DFT results

scalar-relativistic r2SCAN run on free pair of neutral helium and osmium atoms, spin-polarized (unrestricted), lowest state found (remark: spin-contaminated, so the true ground state's may differ) finished: net number of unpaired spins (0.35 Å apart) = 0.00, net number of unpaired spins (0.4 Å apart) = 0.00, net number of unpaired spins (0.45 Å apart) = 0.00, net number of unpaired spins (0.5 Å apart) = 0.00, net number of unpaired spins (0.6 Å apart) = 0.00, net number of unpaired spins (0.7 Å apart) = 0.00
HSE06 ΔSCF on r2SCAN+rVV10 geometries run on α-cristobalite SiO2(101) with 2.4 OSiMe3 and 2.4 OH per nm², C atom (in C3H6O; bonded to O and 2 C, and to C of the surface) of reacted acetone (turned into C4H9O (with CH3 from the slab, on Si)), coverage 0.61 per nm² (remark: its lab check passed, but had no case like this; one of several forms of this termination; other products may be lower) finished: core-level C 1s binding energy (from the vacuum level of the adsorbate-free surface, calibrated to one measured line) = 291.27 eV
DD-r2SCAN run on 3C-GaP, Ga-site W (W_Ga), ground-state structure at each charge state q (remark: not checked against measurements) finished: isotropic principal value of the elastic dipole (positive if it expands the crystal) (charge +1, Fermi level at the valence band top) = 2.7 eV
r2SCAN+rVV10 run on 180° DW on (10-10) in wurtzite-type ZnS, IDB* boundary on {10-10}, -2% equibiaxial strain ⊥ c finished: mean bond length of Zn (inside a domain) = 2.306 Å, mean bond length of Zn (at the wall) = 2.300 Å, mean bond length of Zn (at the moving wall's transition state) = 2.281 Å
BEEF-vdW on rescaled rev-vdW-DF2 geometries run on Ag_Ni in NiSi(111) (Ni/Si-terminated, site depth 4.0 Å), axis convention b < a < c (remark: the same calculation in rev-vdW-DF2 missed its lab check on pure metals) finished: substitution energy (Ag taken from solid Ag, Ni returned to ferromagnetic solid Ni) = 2.49 eV
DD-PBE0 on HSE06 geometries run on monoclinic ZrO2 (space group P21/c), O-H pair (O_i–H_i), charge 0, spin 1/2, about C1 symmetry, nucleus: Zr with 8 O at 2.10 to 2.40 Å, 2.21 Å from the atom with the most spin (remark: this charge is never the stable one; the sign means little, as η is near 1) finished: quadrupole coupling eQVzz/h of ⁹¹Zr = -32.9 MHz
r2SCAN on r2SCAN+rVV10 geometries run on hydrogen-passivated Si(110) surface with one H per outermost Si atom, Cl atom (in Cl2HMoO2; bonded to Mo; one of 2 alike) of reacted MoO2Cl2 (turned into Cl2HMoO2 (with H from the slab, on Si)), adsorbed at a surface density of 0.80 × 10¹⁴ per cm² (remark: other products may be lower) finished: Bader charge of Cl (ground state) = -0.47 e, range of the initial-state Cl 2p3/2 shifts over the like atoms (highest less lowest) = 0.06 eV
HSE06 on r2SCAN geometries run on P-substituted 4H-SiC (P63mc, 6.25% of C atoms replaced, dopant density 3.0×10²¹ cm⁻³), neutral impurity under periodic boundary conditions, hexagonal-layer site surrounded by 4 Si, site-symmetry group 3m, cell held at the undoped r2SCAN lattice, without spin-orbit coupling (remark: not checked against measurements; another form is close in energy, and other methods may prefer it; its carriers are neither clearly free nor bound; the conduction band edge is ill-defined) finished: shift on doping of the lowest level into which the conduction band edge splits = -1.495 eV, spectral weight of the lowest level into which the conduction band edge splits = 17 %, shift on doping of the second-lowest level into which the conduction band edge splits = -0.160 eV, spectral weight of the second-lowest level into which the conduction band edge splits = 14 %, shift on doping of the third-lowest level into which the conduction band edge splits = -0.060 eV, spectral weight of the third-lowest level into which the conduction band edge splits = 47 %
r2SCAN meta-GGA run on diffusion of the Si self-interstitial along the coincidence interface of tetragonal WSi2(110) with Si-terminated 3C-SiC(111), commensurate 4:9 interface supercell, rotated 0.2°, SiC strained -1.7%/-2.5% (remark: this method missed its lab check; an idealized interface) finished: segregation energy from the same defect in bulk WSi2 (negative if bound) = -4.20 eV
DFT-LDA run on lanthanum- and aluminum-doped Pca2_1 HfO2 with the two dopants on 6.25% and 6.25% of the cation sites respectively and 3.12% of the O sites vacant for charge compensation, relaxed lattice parameters and positions (zero stress), one Hf28La2Al2O62 SQS, no configurational averaging (remark: not checked against measurements; the polar phase is strongly distorted) finished: lattice constant a = 5.188 Å, lattice constant b = 4.998 Å, lattice constant c = 5.037 Å
r2SCAN-D4//ωB97X-D3(BJ) run on electron-induced dipolar dissociation of gaseous RuH4 into H⁻ and rearranged RuH3⁺ (remark: not checked against measurements) finished: thermochemical threshold energy at 0 K = 10.18 eV
HSE06 on r2SCAN geometries run on low-density a-InGaZnO4 (ρ = 4.75 g/cm³), In atom (neighbours O at 2.05, 2.09, 2.09 and 2.15 Å; H at 1.85 Å; nearest metal Ga at 2.91 Å; 1.85 Å from the defect) at interstitial H (charge 0; as H on metal; nearest metals In at 1.8 Å, Ga at 3.0 Å, Ga at 3.6 Å, Zn at 3.6 Å and Zn at 4.3 Å) (remark: a learned potential made the glass; the structure isn't a minimum in HSE06; this method's Ga and In couplings were 30 to 70% too small in two measured radicals; the isotropic part lacks core polarization; this form is never the stable one in HSE06) finished: isotropic ¹¹⁵In hyperfine coupling = -950 MHz, principal ¹¹⁵In hyperfine value (smallest in size) = -902 MHz, principal ¹¹⁵In hyperfine value (middle in size) = -957 MHz, principal ¹¹⁵In hyperfine value (largest in size) = -989 MHz